DFT results

compound; space group; theory; superconducting temperature by isotropic Eliashberg theory [K]; lab value
TaNb2GaB4; P-6m2; isotropic Eliashberg theory in PBEsol; 0.5; -
La2SeI; R-3m; isotropic Eliashberg theory in PBEsol; 0.9; -
cubic Laves phase LuAl2; Fd-3m; isotropic Eliashberg theory in PBEsol; 0.2; superconducting temperature 1.02 K (C15 (Cu2Mg type))
YZn5; P6/mmm; isotropic Eliashberg theory in PBEsol; 0.3; -
La3IrPt2Sn3; P-62m; isotropic Eliashberg theory in PBEsol; 0.0; -
Li2Ti4N5; P-3m1; isotropic Eliashberg theory in r²SCAN; 16.9; -
ZrNiAl-type LaPdSn; -; isotropic Eliashberg theory in PBEsol; 0.0; -
Pt7Ag; Fm-3m; isotropic Eliashberg theory in PBEsol; 0.2; -
CaZnB2; R3m; isotropic Eliashberg theory in PBEsol; 2.0; -
NaCaAg2Te4; I4mm; isotropic Eliashberg theory in PBEsol; 0.0; -
titanium aluminum carbide 312 (Ti3AlC2); P63/mmc; isotropic Eliashberg theory in PBEsol; 0.0; -
Zr6PbBi; Pm-3; isotropic Eliashberg theory in PBEsol; 10.6; -
Zr4Cu3; P6/mmm; isotropic Eliashberg theory in PBEsol; 15.6; -
Sr2GaGe; Amm2; isotropic Eliashberg theory in PBEsol; 0.0; -
Sc2GeB2; Cmmm; isotropic Eliashberg theory in PBEsol; 0.6; -
theta-CuGa2; P4/mmm; isotropic Eliashberg theory in PBEsol; 0.1; -